Formula  Space group  Case  Method  Density of states within about 0.2 eV of the Fermi level [states/eV per atom]
La6AlSb2 (lanthanum aluminum antimonide)  P-62m, #189  (10-10) surface plane, 7.3 Å thin film  HSE12  1.315
BaPtGe3 (barium platinum germanide)  I4mm, #107  (100) surface plane, 4.6 Å thin film  DFT-PBEsol  0.697
CaVB4 (calcium vanadium boride)  P6/mmm, #191  (11-20) surface plane, 6.1 Å thin film  DFT-PBEsol  0.406
intermetallic PtGaAl4 (110) surface  I41/amd, #141  10.5 Å thin film  DFT-PBEsol  0.332